{"compound": "ordered Zr0.25Ti0.75O2", "space_group": "I-42m", "method": "GGA-PBE", "calculated band gap [eV]": 2.50}